First-principles data

## isolated neutral V–Pd diatomic system, energies in the center-of-mass system, classical scattering by the repulsive branch of the lowest state identified
scalar-relativistic ωB97M-V results
remark: not checked against measurements
momentum-transfer cross section (at 100 eV): 3.80 Å²
momentum-transfer cross section (at 300 eV): 2.42 Å²
momentum-transfer cross section (at 1000 eV): 1.37 Å²
momentum-transfer cross section (at 3000 eV): 0.713 Å²

## isolated neutral K–Y diatomic system, energies in the center-of-mass system, classical scattering by the repulsive branch of the lowest state identified
scalar-relativistic PBE0 results
remark: not checked against measurements
momentum-transfer cross section (at 100 eV): 4.41 Å²
momentum-transfer cross section (at 300 eV): 2.56 Å²
momentum-transfer cross section (at 1000 eV): 1.25 Å²
momentum-transfer cross section (at 3000 eV): 0.599 Å²

## isolated neutral He–Cl diatomic system, energies in the center-of-mass system, classical scattering by the repulsive branch of the lowest state identified
scalar-relativistic ωB97M-V results
remark: not checked against measurements
momentum-transfer cross section (at 100 eV): 1.12 Å²
momentum-transfer cross section (at 300 eV): 0.536 Å²
momentum-transfer cross section (at 1000 eV): 0.178 Å²
momentum-transfer cross section (at 3000 eV): 0.0514 Å²

## an isolated pair of neutral Kr and Cd atoms, lowest electronic state found, classical scattering by the repulsive part of the potential, by centre-of-mass energy
scalar-relativistic MP2 results
remark: not checked against measurements
momentum-transfer cross section (at 100 eV): 4.92 Å²
momentum-transfer cross section (at 300 eV): 3.10 Å²
momentum-transfer cross section (at 1000 eV): 1.75 Å²
momentum-transfer cross section (at 3000 eV): 0.908 Å²

## isolated neutral Al–Si diatomic system, energies in the center-of-mass system, classical scattering by the repulsive branch of the lowest state identified
scalar-relativistic Hartree-Fock results
remark: not checked against measurements
momentum-transfer cross section (at 100 eV): 2.71 Å²
momentum-transfer cross section (at 300 eV): 1.43 Å²
momentum-transfer cross section (at 1000 eV): 0.647 Å²
momentum-transfer cross section (at 3000 eV): 0.254 Å²

## isolated neutral Al–Cs diatomic system, energies in the center-of-mass system, classical scattering by the repulsive branch of the lowest state identified
scalar-relativistic ωB97M-V results
remark: not checked against measurements
momentum-transfer cross section (at 100 eV): 4.60 Å²
momentum-transfer cross section (at 300 eV): 2.53 Å²
momentum-transfer cross section (at 1000 eV): 1.25 Å²
momentum-transfer cross section (at 3000 eV): 0.584 Å²

## isolated neutral Ti–Pb diatomic system, energies in the center-of-mass system, classical scattering by the repulsive branch of the lowest state identified
scalar-relativistic CCSD(T) results
remark: not checked against measurements; less sure, as one determinant describes the pair poorly
momentum-transfer cross section (at 100 eV): 4.98 Å²
momentum-transfer cross section (at 300 eV): 3.03 Å²
momentum-transfer cross section (at 1000 eV): 1.64 Å²
momentum-transfer cross section (at 3000 eV): 0.870 Å²

## an isolated pair of neutral Fe and Ba atoms, lowest electronic state found, classical scattering by the repulsive part of the potential, by centre-of-mass energy
scalar-relativistic MP2 results
remark: not checked against measurements; less sure, as one determinant describes the pair poorly; far from CCSD(T), as second order isn't enough
momentum-transfer cross section (at 100 eV): 4.15 Å²
momentum-transfer cross section (at 300 eV): 2.72 Å²
momentum-transfer cross section (at 1000 eV): 1.52 Å²
momentum-transfer cross section (at 3000 eV): 0.807 Å²

## isolated neutral I–Au diatomic system, energies in the center-of-mass system, classical scattering by the repulsive branch of the lowest state identified
scalar-relativistic r2SCAN results
remark: not checked against measurements
momentum-transfer cross section (at 100 eV): 5.78 Å²
momentum-transfer cross section (at 300 eV): 3.88 Å²
momentum-transfer cross section (at 1000 eV): 2.28 Å²
momentum-transfer cross section (at 3000 eV): 1.28 Å²

## an isolated pair of neutral Ga and Ge atoms, lowest electronic state found, classical scattering by the repulsive part of the potential, by centre-of-mass energy
scalar-relativistic Hartree-Fock results
remark: not checked against measurements
momentum-transfer cross section (at 100 eV): 3.71 Å²
momentum-transfer cross section (at 300 eV): 2.34 Å²
momentum-transfer cross section (at 1000 eV): 1.30 Å²
momentum-transfer cross section (at 3000 eV): 0.663 Å²

## isolated neutral P–Hf diatomic system, energies in the center-of-mass system, classical scattering by the repulsive branch of the lowest state identified
scalar-relativistic ωB97M-V results
remark: not checked against measurements
momentum-transfer cross section (at 100 eV): 3.98 Å²
momentum-transfer cross section (at 300 eV): 2.45 Å²
momentum-transfer cross section (at 1000 eV): 1.27 Å²
momentum-transfer cross section (at 3000 eV): 0.650 Å²

## isolated neutral Al–Ca diatomic system, energies in the center-of-mass system, classical scattering by the repulsive branch of the lowest state identified
scalar-relativistic Hartree-Fock results
remark: not checked against measurements
momentum-transfer cross section (at 100 eV): 3.43 Å²
momentum-transfer cross section (at 300 eV): 1.77 Å²
momentum-transfer cross section (at 1000 eV): 0.761 Å²
momentum-transfer cross section (at 3000 eV): 0.326 Å²

## isolated neutral Rh–Tl diatomic system, energies in the center-of-mass system, classical scattering by the repulsive branch of the lowest state identified
scalar-relativistic r2SCAN results
remark: not checked against measurements
momentum-transfer cross section (at 100 eV): 5.62 Å²
momentum-transfer cross section (at 300 eV): 3.68 Å²
momentum-transfer cross section (at 1000 eV): 2.12 Å²
momentum-transfer cross section (at 3000 eV): 1.19 Å²

## an isolated pair of neutral Cr and Co atoms, lowest electronic state found, classical scattering by the repulsive part of the potential, by centre-of-mass energy
scalar-relativistic CCSD(T) results
remark: not checked against measurements; less sure, as one determinant describes the pair poorly
momentum-transfer cross section (at 100 eV): 2.91 Å²
momentum-transfer cross section (at 300 eV): 1.83 Å²
momentum-transfer cross section (at 1000 eV): 1.01 Å²
momentum-transfer cross section (at 3000 eV): 0.531 Å²

## isolated neutral Ca–Sb diatomic system, energies in the center-of-mass system, classical scattering by the repulsive branch of the lowest state identified
scalar-relativistic MP2 results
remark: not checked against measurements
momentum-transfer cross section (at 100 eV): 4.83 Å²
momentum-transfer cross section (at 300 eV): 2.85 Å²
momentum-transfer cross section (at 1000 eV): 1.44 Å²
momentum-transfer cross section (at 3000 eV): 0.717 Å²

## isolated neutral As–Sr diatomic system, energies in the center-of-mass system, classical scattering by the repulsive branch of the lowest state identified
scalar-relativistic ωB97M-V results
remark: not checked against measurements
momentum-transfer cross section (at 100 eV): 4.60 Å²
momentum-transfer cross section (at 300 eV): 2.76 Å²
momentum-transfer cross section (at 1000 eV): 1.46 Å²
momentum-transfer cross section (at 3000 eV): 0.771 Å²

## isolated neutral P–Ni diatomic system, energies in the center-of-mass system, classical scattering by the repulsive branch of the lowest state identified
scalar-relativistic ωB97M-V results
remark: not checked against measurements
momentum-transfer cross section (at 100 eV): 2.82 Å²
momentum-transfer cross section (at 300 eV): 1.75 Å²
momentum-transfer cross section (at 1000 eV): 0.894 Å²
momentum-transfer cross section (at 3000 eV): 0.418 Å²

## isolated neutral La–Ir diatomic system, energies in the center-of-mass system, classical scattering by the repulsive branch of the lowest state identified
scalar-relativistic ωB97M-V results
remark: not checked against measurements
momentum-transfer cross section (at 100 eV): 5.36 Å²
momentum-transfer cross section (at 300 eV): 3.72 Å²
momentum-transfer cross section (at 1000 eV): 2.24 Å²
momentum-transfer cross section (at 3000 eV): 1.27 Å²

## isolated neutral P–In diatomic system, energies in the center-of-mass system, classical scattering by the repulsive branch of the lowest state identified
scalar-relativistic MP2 results
remark: not checked against measurements
momentum-transfer cross section (at 100 eV): 3.85 Å²
momentum-transfer cross section (at 300 eV): 2.37 Å²
momentum-transfer cross section (at 1000 eV): 1.25 Å²
momentum-transfer cross section (at 3000 eV): 0.600 Å²

## an isolated pair of neutral Na and In atoms, lowest electronic state found, classical scattering by the repulsive part of the potential, by centre-of-mass energy
scalar-relativistic r2SCAN results
remark: not checked against measurements
momentum-transfer cross section (at 100 eV): 3.59 Å²
momentum-transfer cross section (at 300 eV): 2.15 Å²
momentum-transfer cross section (at 1000 eV): 1.05 Å²
momentum-transfer cross section (at 3000 eV): 0.496 Å²

## an isolated pair of neutral Xe and Os atoms, lowest electronic state found, classical scattering by the repulsive part of the potential, by centre-of-mass energy
scalar-relativistic CCSD(T) results
remark: not checked against measurements; less sure, as one determinant describes the pair poorly
momentum-transfer cross section (at 100 eV): 5.87 Å²
momentum-transfer cross section (at 300 eV): 3.85 Å²
momentum-transfer cross section (at 1000 eV): 2.22 Å²
momentum-transfer cross section (at 3000 eV): 1.24 Å²

## isolated neutral Zr–Pt diatomic system, energies in the center-of-mass system, classical scattering by the repulsive branch of the lowest state identified
scalar-relativistic PBE0 results
remark: not checked against measurements
momentum-transfer cross section (at 100 eV): 4.91 Å²
momentum-transfer cross section (at 300 eV): 3.31 Å²
momentum-transfer cross section (at 1000 eV): 1.96 Å²
momentum-transfer cross section (at 3000 eV): 1.09 Å²

## isolated neutral F–Rh diatomic system, energies in the center-of-mass system, classical scattering by the repulsive branch of the lowest state identified
scalar-relativistic r2SCAN results
remark: not checked against measurements
momentum-transfer cross section (at 100 eV): 2.77 Å²
momentum-transfer cross section (at 300 eV): 1.67 Å²
momentum-transfer cross section (at 1000 eV): 0.869 Å²
momentum-transfer cross section (at 3000 eV): 0.404 Å²

## an isolated pair of neutral Br and Tl atoms, lowest electronic state found, classical scattering by the repulsive part of the potential, by centre-of-mass energy
scalar-relativistic MP2 results
remark: not checked against measurements
momentum-transfer cross section (at 100 eV): 5.22 Å²
momentum-transfer cross section (at 300 eV): 3.37 Å²
momentum-transfer cross section (at 1000 eV): 1.93 Å²
momentum-transfer cross section (at 3000 eV): 1.05 Å²

## isolated neutral Rb–Te diatomic system, energies in the center-of-mass system, classical scattering by the repulsive branch of the lowest state identified
scalar-relativistic r2SCAN results
remark: not checked against measurements
momentum-transfer cross section (at 100 eV): 5.64 Å²
momentum-transfer cross section (at 300 eV): 3.42 Å²
momentum-transfer cross section (at 1000 eV): 1.85 Å²
momentum-transfer cross section (at 3000 eV): 0.972 Å²

## isolated neutral Ne–Cd diatomic system, energies in the center-of-mass system, classical scattering by the repulsive branch of the lowest state identified
scalar-relativistic MP2 results
remark: not checked against measurements
momentum-transfer cross section (at 100 eV): 3.44 Å²
momentum-transfer cross section (at 300 eV): 1.99 Å²
momentum-transfer cross section (at 1000 eV): 0.980 Å²
momentum-transfer cross section (at 3000 eV): 0.459 Å²

## isolated Nb⁰–Nb⁰ atom pair, energies in the center-of-mass system, classical scattering by the repulsive branch of the lowest state identified
scalar-relativistic LDA results
remark: not checked against measurements
momentum-transfer cross section (at 100 eV): 4.37 Å²
momentum-transfer cross section (at 300 eV): 2.96 Å²
momentum-transfer cross section (at 1000 eV): 1.70 Å²
momentum-transfer cross section (at 3000 eV): 0.889 Å²

## an isolated pair of neutral Na and Br atoms, lowest electronic state found, classical scattering by the repulsive part of the potential, by centre-of-mass energy
scalar-relativistic PBE0 results
remark: not checked against measurements
momentum-transfer cross section (at 100 eV): 3.09 Å²
momentum-transfer cross section (at 300 eV): 1.78 Å²
momentum-transfer cross section (at 1000 eV): 0.880 Å²
momentum-transfer cross section (at 3000 eV): 0.398 Å²

## an isolated pair of neutral Al and Sb atoms, lowest electronic state found, classical scattering by the repulsive part of the potential, by centre-of-mass energy
scalar-relativistic PBE0 results
remark: not checked against measurements; the basis may hold a barely bound electron too tightly
momentum-transfer cross section (at 3000 eV): 0.565 Å²

## an isolated pair of neutral Br and Te atoms, lowest electronic state found, classical scattering by the repulsive part of the potential, by centre-of-mass energy
scalar-relativistic r2SCAN results
remark: not checked against measurements
momentum-transfer cross section (at 100 eV): 5.23 Å²
momentum-transfer cross section (at 300 eV): 3.24 Å²
momentum-transfer cross section (at 1000 eV): 1.79 Å²
momentum-transfer cross section (at 3000 eV): 0.934 Å²

## an isolated pair of neutral Y and Xe atoms, lowest electronic state found, classical scattering by the repulsive part of the potential, by centre-of-mass energy
scalar-relativistic MP2 results
remark: not checked against measurements; less sure, as one determinant describes the pair poorly
momentum-transfer cross section (at 100 eV): 6.10 Å²
momentum-transfer cross section (at 300 eV): 3.65 Å²
momentum-transfer cross section (at 1000 eV): 1.92 Å²
momentum-transfer cross section (at 3000 eV): 1.02 Å²

## isolated neutral Si–Ag diatomic system, energies in the center-of-mass system, classical scattering by the repulsive branch of the lowest state identified
scalar-relativistic ωB97M-V results
remark: not checked against measurements
momentum-transfer cross section (at 100 eV): 3.67 Å²
momentum-transfer cross section (at 300 eV): 2.30 Å²
momentum-transfer cross section (at 1000 eV): 1.17 Å²
momentum-transfer cross section (at 3000 eV): 0.560 Å²